Computed values

Calculations on Al on Si's site next to interstitial O in diamond cubic Si (space group Fd-3m) (in its lowest form at each charge) with DD-r2SCAN yield a defect relaxation volume in charge state -1 at EF = E_VBM of 16.1 Å³, a relaxation volume in charge state -1 with the Fermi level at the conduction band minimum of 18.9 Å³, a minimum dE_f/dε over defect orientations for biaxial tensile strain in the (001) plane, q = -1, EF at the VBM of -127 meV/%, a maximum dE_f/dε over defect orientations for biaxial tensile strain in the (001) plane, q = -1, EF at the VBM of -125 meV/%, a strain derivative of the defect formation energy for uniaxial stress along [110] (tensile strain positive), charge state -1, EF at the VBM, minimum over defect orientations of -104 meV/% and a max ∂E_form/∂ε for [110] uniaxial stress, tension positive, maximum taken over orientations, charge state q = -1, εF = VBM of -14 meV/%.
Calculations on substitutional N on the O site adjacent to substitutional N on the O site in sapphire (aluminum oxide) (minimum-energy configuration at every charge state) with DFT (r2SCAN) (remark: not checked against measurements) yield a defect relaxation volume in charge state +2 at EF = E_VBM of 8.3 Å³ and a relaxation volume in charge state +2 with the Fermi level at the conduction band minimum of 24.2 Å³.
With DFT (r2SCAN), we obtain for the As interstitial in β-silicon carbide (lowest-energy state along the hop path) (remark: a rival form or path lies close; not checked against measurements) a defect relaxation volume in charge state +1 at EF = E_VBM of 28.1 Å³ and a relaxation volume in charge state +1 with the Fermi level at the conduction band minimum of 27.6 Å³.
With hybrid DFT (HSE06), we obtain for Sn at a substitutional site in germanium (Ge) (minimum-energy configuration at every charge state) a defect relaxation volume for q = 0 of 10.7 Å³, a slope of the defect formation energy versus biaxial strain in the (001) plane (tensile positive) for charge state 0 of -63 meV/% and a slope of defect formation energy vs. axial tensile strain, uniaxial stress in the [110] direction, q = 0 of -31 meV/%.
With r2SCAN (VASP), we obtain for Y on Ga's site at the coherent twin boundary on (111) in GaP (space group F-43m) (a rotation twin, charge 0) a relaxation volume far from the fault of 19.3 Å³.
Calculations on substitutional F on the O site adjacent to a vacancy on the O sublattice in hafnia (HfO2) (space group Pca21) (minimum-energy configuration at every charge state) with hybrid DFT (HSE06) (remark: not checked against measurements) yield a defect relaxation volume in charge state -1 at EF = E_VBM of 1.1 Å³, a relaxation volume in charge state -1 with the Fermi level at the conduction band minimum of -0.3 Å³, a rate of change of the formation energy with equibiaxial tensile strain in (001), charge -1, Fermi level at the top of the valence band of -2 meV/% and a strain coefficient of the formation energy for uniaxial stress along [100], tension positive, charge state q = -1, EF = VBM of 23 meV/%.
Calculations on substitutional Sb on the N site in aluminum nitride (AlN) (minimum-energy configuration at every charge state) with hybrid DFT (HSE06) (remark: not checked against measurements) yield a defect relaxation volume in charge state +2 at EF = E_VBM of 21.2 Å³, a relaxation volume in charge state +2 with the Fermi level at the conduction band minimum of 35.2 Å³, a rate of change of the formation energy with equibiaxial tensile strain in (001), charge +2, Fermi level at the top of the valence band of -278 meV/%, a strain derivative of the defect formation energy for uniaxial stress along [100] (tensile strain positive), charge state +2, EF at the VBM, minimum over defect orientations of -122 meV/% and a max ∂E_form/∂ε for [100] uniaxial stress, tension positive, maximum taken over orientations, charge state q = +2, εF = VBM of -52 meV/%.
Calculations on the H interstitial in sinoite (disilicon dinitride oxide) (lowest-energy state along the hop path) with DFT (r2SCAN) (remark: a rival form or path lies close; not checked against measurements) yield a defect relaxation volume in charge state -1 at EF = E_VBM of 6.2 Å³ and a relaxation volume in charge state -1 with the Fermi level at the conduction band minimum of -4.5 Å³.
With DFT (r2SCAN), we obtain for F at a vacancy trap on the N sublattice of hafnium nitride (HfN) (space group Fm-3m) (fluorine with 6 Hf in its first coordination shell) (remark: rough, from a coarse k-mesh) a relaxation volume ΔV_rel of 3.9 Å³.
Calculations on substitutional Mg on the Ta site in cubic tantalum carbide with DFT (r2SCAN) (remark: not checked against measurements) yield a relaxation volume ΔV_rel of -0.3 Å³, a strain derivative of the formation energy under tensile biaxial strain in the (001) plane of 9 meV/% and a strain derivative of the defect formation energy under uniaxial tension along [100] of 4 meV/%.
With DFT (r2SCAN), we obtain for P at a vacancy trap on the Sc sublattice of scandium trialuminide (Al3Sc) (space group Pm-3m) (P coordination: 8 Al + 1 Sc) (remark: rough, from a coarse k-mesh) a relaxation volume ΔV_rel of 4.1 Å³.
With hybrid DFT (HSE06), we obtain for a vacancy of N in wurtzite GaN (space group P63mc) (in its lowest form at each charge) (remark: not checked against measurements) a defect relaxation volume in charge state +3 at EF = E_VBM of 12.5 Å³, a relaxation volume in charge state +3 with the Fermi level at the conduction band minimum of 30.8 Å³, a rate of change of the formation energy with equibiaxial tensile strain in (001), charge +3, Fermi level at the top of the valence band of -329 meV/% and a strain coefficient of the formation energy for uniaxial stress along [100], tension positive, charge state q = +3, EF = VBM of -112 meV/%.